DFT results

Formula	Symmetry	Case	Functional	Remark	Result
Nb6Mo5Cu	Immm	(001) surface, 13.5 Å film	BEEF-vdW	-	work function 4.88 eV
BaCa3Al8	P3m1	neutral Ca_Al (site 2 of 4), 36-atom cell	r2SCAN	-	density of states within about 0.4 eV of the Fermi energy 0.459 states/eV per atom
Ta4Nb4Mo	-	(110) film, about 14 Å thick (on the ordered crystal's own axes), with Ti for the outermost Nb	r2SCAN	-	density of states within about 0.2 eV of the Fermi energy 1.077 states/eV per atom; spin polarisation near the Fermi level 11.09 %; largest local spin magnetic moment μ_spin 1.326 μ_B
Pt2CuZn	I4/mmm	-	HISS	-	density of states within about 0.4 eV of the Fermi energy 0.248 states/eV per atom
InGa2P3	P2	neutral V_Ga (site 3 of 3), 24-atom cell, from the pure elements	LDA	doubtful: it includes the strain energy of another functional's geometry	formation energy 4.26 eV
HfZrAg	P4/mmm	-	PET-MAD-S 1.6 (machine-learned potential)	-	cell volume per atom 20.9 Å3/atom
LiCNS(010) slab	Pnma	3.6 Å film	r2SCAN+D3(BJ)-ATM	-	EA 1.72 eV
Cu5Ge	R32	-	PBEsol	-	density of states within about 0.4 eV of the Fermi energy 0.273 states/eV per atom
Ce4Rh12Si	Im-3m	neutral V_Rh (12-fold site), 34-atom cell, from the pure elements	r2SCAN	-	formation energy 1.42 eV
TiCo2Al3	P4/mmm	-	PBEsol	-	single-crystal elastic constant C33 210.3 GPa; single-crystal elastic constant C44 139.8 GPa; ν (Hill average) 0.239; polycrystalline longitudinal sound velocity 7.391 km s⁻¹; polycrystalline shear wave velocity 4.330 km s⁻¹; elastic Debye temperature θ_D 612.2 K
Ca2MgPd2	Immm	(100) surface, 10.8 Å film	r2SCAN	-	surface energy per unit area 0.96 J/m^2
Cd3STe2(11-20) slab	P3m1	11.1 Å film	PBEsol	-	surface energy per unit area 0.23 J/m^2